Calculations on the (101) surface of MnFe2F8 [I-42m] (13.0 Å film) with HISS (remark: not the ground state) yield a net spin moment of 1.36 Bohr magnetons per atom.
Calculations on the (11-20) surface of rhombohedral SmCsS2 [R-3m] (thickness t = 4.2 Å) with DFT (r2SCAN) yield a net spin moment of 1.25 Bohr magnetons per atom.
With hybrid DFT (HSE06), we obtain for the (110) surface of Hf5VRu4 [P4/mmm] (6.8 Å film) a net spin moment of 0.33 Bohr magnetons per atom.
Calculations on hexagonal CoFeMn3Ge3 [P6_322] with rMS-RPBEl yield a net spin moment of 1.50 Bohr magnetons per atom.